Computed values

Q: What does hybrid DFT (HSE06) give for the (11-20) surface of KBiSTe in R3m (8.6 Å film)?
A: The E_surf is 0.22 J/m^2.